According to r2SCAN meta-GGA, Al₂InLa₂ (No. 127) (remark: metallic, and in good metals electrons carry most of the heat) has a K/G of 2.12, a P-wave velocity VP of 4.00 km/s, a vt of 2.15 km/s, an average speed of sound of 2.40 km/s, a Debye characteristic temperature of 237 K and a κph,min of 0.51 W/m-K.

According to r2SCAN meta-GGA, CuMg₄Y₅ (No. 123) has a Bader volume averaged over Y sites of 22.3 Å³, a Bader volume averaged over Mg sites of 30.0 Å³ and a Bader volume averaged over Cu sites of 30.3 Å³.